Calculated properties

At the DFT (PBEsol) level, a (100) slab of orthorhombic CoAuGeSi [Pmn2<sub>1</sub>, No. 31] (7.1 Å film) shows a computed band gap of 0.00 eV.